| Crystal | Symmetry | System | Method | Remark | Defect formation enthalpy ΔH_f [eV] |
|---|---|---|---|---|---|
| tetragonal ordered HgS0.5Se0.5 | I-42d, tetragonal | neutral mercury self-interstitial (Hg_i), 32-atom host supercell, chemical potentials taken from the elemental phases | vdW-DF2 | doubtful: it includes the strain energy of another functional's geometry | 2.28 |
| Ti5Nb3C4 | Cm | neutral Ti vacancy (site 3 of 4), 24-atom cell, from the pure elements | WC | doubtful: it includes the strain energy of another functional's geometry | 4.58 |
| hexagonal Ti4GaAlN2 | P-6m2, hexagonal | neutral titanium vacancy (V_Ti) (site 1 of 2), 32-atom host supercell, chemical potentials taken from the elemental phases | DFT (PBEsol) | - | 3.83 |
| monoclinic Mg2Au4Sn | C2/m, monoclinic | neutral magnesium-on-tin antisite (Mg_Sn), 42-atom host supercell, chemical potentials taken from the elemental phases | DFT (PBEsol) | - | -1.02 |
| monoclinic V2MnBr6 | C2/m, monoclinic | neutral bromine vacancy (Vac_Br) (next to 1 Mn and 2 V), 27-atom host supercell, chemical potentials taken from the elemental phases | rVV10 | not the ground state | 3.94 |
| rhombohedral ordered Sn0.375Ge0.375Si0.25 | R3m, rhombohedral | neutral silicon vacancy (V_Si) (site 2 of 2), 32-atom host supercell, chemical potentials taken from the elemental phases | DFT (r2SCAN) | doubtful: a label or description may not fit the structure that was computed | 1.16 |
| cubic NbCo4Ni | F-43m, cubic | neutral nickel vacancy (V_Ni), 24-atom host supercell, chemical potentials taken from the elemental phases | MACE-MPA-0 (machine-learned potential) | - | 1.94 |
| BaCuN | P42/mmc | neutral Ba vacancy, 24-atom cell, from the pure elements | r2SCAN+D3(BJ)-ATM+SOC | - | 4.06 |
| Si2GeSn | Pmm2 | neutral Sn vacancy, under +1.5% of biaxial strain in the (001) plane ({001} on the underlying tetragonal axes), 32-atom cell, from the pure elements | MACE-MPA-0 (machine-learned potential) | - | 1.79 |
| tetragonal Cs2BiCl5 | I4mm, tetragonal | neutral cesium self-interstitial (Cs_i), 32-atom host supercell, chemical potentials taken from the elemental phases | PBEsol+D3 | doubtful: it includes the strain energy of another functional's geometry | -1.27 |
| cubic RhCoZnGa | F-43m, cubic | neutral gallium vacancy (V_Ga), 32-atom host supercell, chemical potentials taken from the elemental phases | r2SCAN+rVV10 | doubtful | 3.62 |
| cubic ordered Mg0.5Zn0.5La | Fm-3m, cubic | neutral zinc-on-magnesium antisite (Zn_Mg), 32-atom host supercell, chemical potentials taken from the elemental phases | PET-OMat-S (machine-learned potential) | - | -0.65 |
| rhombohedral Ga3AlP3Sb | R3m, rhombohedral | neutral phosphorus vacancy (V_P) (next to 4 Ga), 32-atom host supercell, chemical potentials taken from the elemental phases | DFT (PBEsol) | doubtful | 1.83 |
| TaCu2Al | P4mm | neutral Ta-on-Al antisite, 32-atom cell, from the pure elements | hybrid DFT (HSE06) | doubtful: it includes the strain energy of another functional's geometry | 1.12 |
| tetragonal Ca4LaSe5 | I4/mmm, tetragonal | neutral selenium vacancy (V_Se) (next to 6 Ca), 30-atom host supercell, chemical potentials taken from the elemental phases | hybrid DFT (HSE06) | doubtful: it includes the strain energy of another functional's geometry | 4.90 |
| tetragonal LiAg2NbSe4 | P-42m, tetragonal | neutral selenium-on-niobium antisite (Se_Nb), 32-atom host supercell, chemical potentials taken from the elemental phases | DFT (r2SCAN) | - | 5.94 |
| cubic ScHfRhZn | F-43m, cubic | neutral zinc vacancy (V_Zn), 32-atom host supercell, chemical potentials taken from the elemental phases | r2SCAN+SOC | doubtful: it includes the strain energy of another functional's geometry | 0.99 |
| tetragonal RuZnSn4 | I4/mcm, tetragonal | neutral tin vacancy (V_Sn), 24-atom host supercell, chemical potentials taken from the elemental phases | PET-MAD-S 1.6 (machine-learned potential) | - | 0.58 |
| NbWS3Te | Pm | neutral Nb-on-W antisite, 36-atom cell, from the pure elements | r2SCAN+SOC | doubtful: it includes the strain energy of another functional's geometry | -1.07 |
| tetragonal La2Ir3PdAl4 | P-4m2, tetragonal | neutral aluminum self-interstitial (Al_i), 40-atom host supercell, chemical potentials taken from the elemental phases | hybrid DFT (HSE06) | doubtful: it includes the strain energy of another functional's geometry | 2.27 |
| monoclinic MgZnSn3O8 | Cm, monoclinic | neutral oxygen vacancy (V_O) (site 1 of 6), 26-atom host supercell, chemical potentials taken from the elemental phases | hybrid DFT (HSE06) | doubtful: it includes the strain energy of another functional's geometry | 4.22 |
| monoclinic Mg3S2Se | Cc, monoclinic | neutral magnesium vacancy (V_Mg) (site 3 of 3), 48-atom host supercell, chemical potentials taken from the elemental phases | DFT (PBEsol) | doubtful: the cell isn't fully relaxed | 5.74 |
| rhombohedral In3GaP2Sb2 | R3m, rhombohedral | neutral indium-on-gallium antisite (In_Ga), 32-atom host supercell, chemical potentials taken from the elemental phases | DFT (r2SCAN) | - | 0.24 |
| Hf2Pd | Fd-3m | neutral N interstitial, 24-atom cell, Hf-rich | hybrid DFT (HSE06) | doubtful: it includes the strain energy of another functional's geometry | -4.28 |
| monoclinic Al2S2ClBr | Cm, monoclinic | neutral bromine vacancy (V_Br), 36-atom host supercell, chemical potentials taken from the elemental phases | PET-OMat-S+D3(BJ) (machine-learned potential) | - | 3.28 |
| hexagonal Sc6PtSe2 | P-62m, hexagonal | neutral selenium self-interstitial (Se_i), 27-atom host supercell, chemical potentials taken from the elemental phases | hybrid DFT (HSE06) | doubtful: it includes the strain energy of another functional's geometry | -0.29 |
| monoclinic GeSi3C3Sn | Pm, monoclinic | neutral tin-on-germanium antisite (Sn_Ge), 32-atom host supercell, chemical potentials taken from the elemental phases | MS-PBEl | doubtful: it includes the strain energy of another functional's geometry | 2.06 |
| trigonal K3TiNb2O9 | P-3m1, trigonal | neutral titanium-on-niobium antisite (Ti_Nb), 30-atom host supercell, chemical potentials taken from the elemental phases | DFT (PBEsol) | - | 1.43 |
| tetragonal Pd4Zn2GaSn | P4/mmm, tetragonal | neutral gallium-on-zinc antisite (Ga_Zn) (14-fold site), 32-atom host supercell, chemical potentials taken from the elemental phases | PET-OMat-S (machine-learned potential) | - | 0.12 |
| orthorhombic HfAgZn14 | Amm2, orthorhombic | neutral silver-on-zinc antisite (Ag_Zn) (next to 12 Zn), 32-atom host supercell, chemical potentials taken from the elemental phases | PET-OMAD-S (machine-learned potential) | - | -0.19 |
| trigonal CoNi2Ga6 | P-3m1, trigonal | neutral nickel vacancy (V_Ni), 36-atom host supercell, chemical potentials taken from the elemental phases | hybrid DFT (HSE06) | doubtful: it includes the strain energy of another functional's geometry | 1.06 |
| monoclinic Ta5NbW3Ru3 | Pm, monoclinic | neutral ruthenium vacancy (V_Ru) (site 1 of 3), 24-atom host supercell, chemical potentials taken from the elemental phases | hybrid DFT (HSE06) | doubtful: it includes the strain energy of another functional's geometry | 3.82 |